Calculated properties

Crystal; Space group; Case; Method; Remark; Result; measured
RbKPdP2; Cmcm; -; r2SCAN+rVV10; -; "shear modulus μ 15 GPa; Young's modulus 39 GPa"; -
CuGa(CN)4; P-43m; -; r2SCAN+D4; -; E_f 0.25 eV/atom; -
Mg2Pt3O8; P63mc; -; r2SCAN; -; "theoretical density 8.57 g cm⁻³; signed distance to the hull of all other phases (positive above) 25 meV/atom; atomisation energy per atom 4.67 eV/atom"; -
MgSnSb2; I-42d; temperature: 600, bands: hse06, carriers: holes, doping: 19; strained cells' levels (r2SCAN, without spin-orbit coupling); -; deformation potential constant for holes 1.8 eV; -
TiNbS; P4/nmm; -; r2SCAN; -; "majority-minus-minority spin polarisation of the current 0.00 %; smallest unscreened plasma frequency for any polarisation direction 1.74 eV; largest principal plasma frequency 4.75 eV; ρλ figure of merit 14.3 10⁻¹⁶ Ω m²; resistivity–mean free path product along the most favorable axis 10.5 10⁻¹⁶ Ω m²; worst-axis ρλ product 53.4 10⁻¹⁶ Ω m²"; -
CuGaGe2P4; I-4; temperature: 300; Boltzmann equation in PET-MAD, on a structure that the potential relaxed and DFT didn't; -; "average κL at 300 K (MLIP, BTE) 34.17 W/m·K; BTE-calculated κ_latt in the direction of easiest heat flow at 300 K (ML interatomic potential) 34.44 W/m·K; Boltzmann-transport lattice thermal conductivity κl along the poorest-conducting direction at 300 K from a machine-learned force field 33.61 W/m·K; κL,max/κL,min at 300 K (MLIP, BTE) 1.02; average isotopically pure lattice thermal conductivity at 300 K (BTE, machine-learning potential) 36.07 W/m·K; MLIP-BTE average phonon linewidth normalized by frequency at 300 K 0.90 %"; -
NiFe2AlTe2; P63/mmc; -; r2SCAN; -; volume 20.3 A^3/atom; -
MgZn2BeS4; I-42m; -; r2SCAN+rVV10; -; magnetic moment 0.00 μB per atom; -
CrMoO3; R3c; temperature: 300; Boltzmann equation in r2SCAN+U; without scattering by spins; "mean phonon thermal conductivity κph at 300 K calculated using r2SCAN with a Hubbard U correction 32.7 W/m·K; lattice thermal conductivity along the least conductive direction at 300 K (BTE, r2SCAN+U) 31.32 W/m·K; lattice thermal conductivity anisotropy κ_max/κ_min at 300 K (r2SCAN+U, BTE) 1.13"; -
Fe2Ge3; P-4c2; -; r2SCAN; -; "theoretical density 7.82 g cm⁻³; atomisation energy per atom 4.09 eV/atom"; -
GeSe2; Ibam; -; HSE06+D3; -; "calculated direct gap Eg^dir 1.98 eV; calculated band gap with SOC 1.49 eV; theoretical density 4.67 g cm⁻³; signed distance to the hull of all other phases (positive above) 46 meV/atom"; "GeSe2 (P21/c): band gap = 2.5 eV (crystalline); GeSe2 (amorphous): optical gap = 2.24 eV (298 K, approximate); GeSe2 (orthorhombic): density = 4.345 g/cm³"
Zn2GeSe4; I-42m; -; DD-r2SCANH with spin-orbit coupling; -; Eg^dir − Eg (DD-r2SCANH) 0.00 eV; -